When an O atom (neighbours Ga at 1.89 Å (which has 4 O), Zn at 2.05 Å (5 O), Ga at 2.08 Å (5 O), In at 2.14 Å (5 O)) in amorphous phase of In-Ga-Zn-O with 3:2:1 cation stoichiometry (defect-free, melt-quenched sample 5, broadened by 1 eV, energy scale aligned to the experimental peak of ZnO) is calculated with r2SCAN with half a core hole (remark: such values missed their lab check; a learned potential made the glass), the O K-edge absorption threshold (taken at a cross-section of 0.25 Mb) is 532.67 eV, the center of gravity of the O K-edge absorption from 528 to 548 eV is 538.91 eV, the 1st peak energy in O K-XANES (of 2 peaks) is 535.4 eV and the O K-edge XAS peak position (peak 2 of 2) is 538.0 eV. We ran ωB97M-V/C-PCM//B3LYP-D4 on the HO₂⁻(aq) oxidation of the Si–C bond of the SiC or SiCO cluster model Si(OH)₂F–CH₂SiH₃ (reactants plus 3 explicit H2O, etchant conc. 1 M, multistep oxidative route) (remark: this method missed its lab check) and found that its free energy of the pre-reaction complex with respect to the isolated reactants at 25 °C is -22.9 kJ/mol, its Gibbs free energy of the first transition state (Si-O bond formation) relative to the separated reactants at 25 °C is 7.9 kJ/mol, its ΔG(INT) vs. separated reactants (adduct, 25 °C) is -18.1 kJ/mol and its free energy of the product complex with respect to the isolated reactants at 25 °C is -328.3 kJ/mol. We ran RPBE on Ti diffusion along the Σ7 (321)[-111] symmetric tilt grain boundary in fcc Al (remark: the same calculation in r2SCAN missed its lab check; metastable, as the host can rebuild around the defect) and found that its relative stability of the Ti_Al–V_Al pair (energy above the most stable Ti state there) is 0.36 eV. When B2H6 adsorbed on hydroxylated monoclinic HfO2(001), with 7.6 bridging OH per nm² (coverage 0.95 per nm², intact) is calculated with rev-vdW-DF2//r2SCAN+rVV10 (remark: not checked against measurements; at best metastable, as a reacted form is lower in r2SCAN+rVV10), the Ead (negative values indicate attraction to the surface) is -0.35 eV. When an ordered substitutional alloy with Zr occupying 1/16 of the Mo sites in Mo (Im3̄m, No. 229) (neutral Mo₁₅Zr supercell, space group Pm-3m) is calculated with PBEsol, the average cell edge a reduced to the host unit cell is 3.149 angstrom. When Ag in place of one Ti atom 0.2 Å below the Si/Ti-terminated Ti5Si3(0001) surface is calculated with BEEF-vdW on rescaled rev-vdW-DF2 geometries (remark: the same calculation in rev-vdW-DF2 missed its lab check on pure metals; reference state: not fully relaxed), the energy of segregation from the corresponding site 5.1 Å deep to this site (negative if favorable) is -1.31 eV. When Bi on Si's site next to interstitial N in diamond cubic Si (Fd-3m) (net spin 0 μB at charge +2 and 1 μB at charge +1) is calculated with DD-r2SCAN (remark: such values missed their lab check), the relaxation energy in charge state +2, from the equilibrium geometry of charge state +1 is 0.18 eV, the Huang–Rhys factor S for relaxation in charge state +2 from the geometry of charge state +1 is 9.7, the 1D effective phonon energy ħΩ, charge +2, +2/+1 CCD is 19 meV, the relaxation energy in charge state +1, from the equilibrium geometry of charge state +2 is 0.12 eV, the Huang–Rhys factor S for relaxation in charge state +1 from the geometry of charge state +2 is 6.6 and the 1D effective phonon energy ħΩ, charge +1, +2/+1 CCD is 19 meV. When a surface Si atom (bonded to 3 O, and to N of the adsorbate; 0.5 Å below the adsorbate-free surface's top heavy atom) beside the adsorbed product of the step Hf(NEtMe)4 → Hf(NEtMe)3* + NEtMe* on bare α-quartz SiO2(0001), closed by siloxane bridges (coverage 0.70 per nm²) is calculated with r2SCAN+rVV10 (remark: the product may have lower forms), the minimum bond distance r_min(Si–O) is 1.60 angstrom, the longest Si–O bond length is 1.63 angstrom and the silicon–nitrogen bond distance to the adsorbate is 1.84 angstrom.